Computed values

According to MS0, Kr in Fm-3m (at 2 GPa) (remark: doubtful) has a direction-averaged hole mass mh (harmonic mean) of 1.545 mₑ.
At the HLE17 level, M-fergusonite NbLuO4 shows a direction-averaged hole mass mh (harmonic mean) of 2.168 mₑ.
At the r2SCAN+D3(BJ)-ATM level, C10H4Br4N2 in Cc (at 6 GPa) (remark: doubtful) shows a direction-averaged hole mass mh (harmonic mean) of 2.115 mₑ.
According to HSE, Zn3Mg2S2O3 in P1 (remark: doubtful) has a direction-averaged hole mass mh (harmonic mean) of 0.925 mₑ.
At the OFR2 level, Ni2TiZrSi2 in R3m shows a direction-averaged hole mass mh (harmonic mean) of 0.947 mₑ.
According to GGA-PBEsol, pseudobrookite Ti2MgO5 (+1.8% shear strain between [010] and [100]) has a direction-averaged hole mass mh (harmonic mean) of 1.050 mₑ, an energy difference ΔE with respect to the unstrained lattice of 0.585 meV per atom and a shear stress of 0.921 GPa.
According to MS2, TiMgO3 in P4mm (remark: doubtful) has a direction-averaged hole mass mh (harmonic mean) of 1.799 mₑ.
According to N12, Zn3CdS3Te in R3m has a direction-averaged hole mass mh (harmonic mean) of 0.357 mₑ, a G_VRH of 27.51 GPa, a Young's modulus E in the Hill approximation of 72.26 GPa, an elastic stiffness coefficient c11 of 110.0 GPa and an elastic stiffness coefficient c12 of 48.10 GPa.
According to GGA-PBEsol, IrKO2 in P-3m1 has a direction-averaged hole mass mh (harmonic mean) of 1.697 mₑ, a G_VRH of 50.81 GPa, a Young's modulus E in the Hill approximation of 133.5 GPa, an elastic stiffness coefficient c11 of 251.0 GPa and an elastic stiffness coefficient c12 of 94.39 GPa.
At the rVV10 level, C14H8N2Se3 in Pca21 (remark: doubtful) shows a direction-averaged hole mass mh (harmonic mean) of 4.112 mₑ.
According to r²SCAN, Cd4OS3 in Pmn21 (+3% uniaxial strain along [100], other dimensions held) has a direction-averaged hole mass mh (harmonic mean) of 0.414 mₑ and a uniaxial stress (tension positive) of 2.691 GPa.
At the r²SCAN level, BiAcK2Se4 in P2/m shows a direction-averaged hole mass mh (harmonic mean) of 1.001 mₑ.